TiNiGe (space group P4/nmm, tetragonal) was studied in GGA-PBEsol, where its K0 equals 165 GPa.
Within PET-OMAD-S (machine-learned potential), HgZn₃Se₂Te₂ (space group Cm, monoclinic) is found to have a K0 of 51 GPa.
ordered Mg₀.₅Hg₀.₅S (space group I4̄2d, tetragonal) was studied in GGA-PBEsol, where its K0 equals 59 GPa.
Sr₂K₂NiO₂S₂ (space group I4/mmm, tetragonal) was studied in MACE-MPA-0 (machine-learned potential), where its K0 equals 30 GPa.
HfNbZnC (space group P3̄m1, trigonal) was studied in GGA-PBEsol, where its K0 equals 149 GPa.
Within PET-OMat-S (machine-learned potential), Cd₃Zn₄Se₇ (space group R3m, rhombohedral) is found to have a K0 of 49 GPa.
K₂CaMgF₆ (space group Fm3̄m, cubic) was studied in PET-MAD-S 1.6 (machine-learned potential), where its K0 equals 64 GPa.
Within SevenNet-l3i5 (machine-learned potential), AuNiS₂ (space group R3̄m, rhombohedral) is found to have a K0 of 99 GPa.
Zr₃C₂ (space group C2/m, monoclinic) was studied in GGA-PBEsol, where its K0 equals 166 GPa.
Fr2ZnF4 (space group I4/mmm) was studied in PET-MAD-S 1.6 (machine-learned potential), where its K0 equals 33 GPa.
Within MACE-MPA-0 (machine-learned potential), Li₂ZnSnS₂Se₂ (space group C2, monoclinic) is found to have a K0 of 36 GPa.
MgSiPAs (space group I212121) was studied in r2SCAN meta-GGA, where its K0 equals 73 GPa.
Within GGA-PBEsol, LaZn₃Si (space group I4mm, tetragonal) is found to have a K0 of 89 GPa.
Within GGA-PBEsol, ZrSi₂O₆ (space group C2/m, monoclinic) is found to have a K0 of 229 GPa.
Within PET-OMat-S (machine-learned potential), CrAs₂ (space group P6₃/mmc, hexagonal) is found to have a K0 of 90 GPa.
Within GGA-PBEsol, LiYAuAl (space group F4̄3m, cubic) is found to have a K0 of 88 GPa.
Within MACE-MPA-0 (machine-learned potential), NiAu₂Cu (space group Pmmm, orthorhombic) is found to have a K0 of 143 GPa.
NaLiBe₂Sb₂ (space group P3̄m1, trigonal) was studied in MACE-MPA-0 (machine-learned potential), where its K0 equals 46 GPa.
Within rVV10, TiMo₂SnS₈ (space group P2/m, monoclinic) is found to have a K0 of 40 GPa.
vacancy-ordered double perovskite Cs₂PtBr₆ was studied in GGA-PBEsol, where its K0 equals 11 GPa.
CaVO₂H (space group P4/mmm, tetragonal) was studied in GGA-PBEsol (remark: not the ground state; doubtful), where its K0 equals 161 GPa.
AgGeP2 (space group I-42d) was studied in MACE-MPA-0 (machine-learned potential), where its K0 equals 60 GPa.
LaAu₂ZnSi (space group I4̄m2, tetragonal) was studied in PET-OMat-S (machine-learned potential), where its K0 equals 96 GPa.
Within HSE06 hybrid DFT, Y₂NiAuC (space group P4/mmm, tetragonal) is found to have a K0 of 115 GPa.
AlGaAsSb (space group Cc, monoclinic) was studied in DFT-LDA, where its K0 equals 64 GPa.
Ca₂Pb₃Bi₂O₂ (space group P4̄m2, tetragonal) was studied in vdW-DF-cx, where its K0 equals 52 GPa.
CsRbK2OI2 (space group I4mm) was studied in GGA-PBEsol, where its K0 equals 13 GPa.
Cd₃Sn₃BiAs₂Sb₃ (space group Cm, monoclinic) was studied in GGA-PBEsol, where its K0 equals 42 GPa.
HgBe₄STe₄ (space group R3m, rhombohedral) was studied in PET-MAD-S 1.6 (machine-learned potential), where its K0 equals 54 GPa.
Mg₂ScNbO₆ (space group R3, rhombohedral) was studied in GGA-PBEsol, where its K0 equals 164 GPa.
InAl4P2Sb3 (space group Cm) was studied in PET-OMat-S (machine-learned potential), where its K0 equals 55 GPa.
Within HSE06 hybrid DFT, LaPd₂GeSi (space group I4mm, tetragonal) is found to have a K0 of 120 GPa.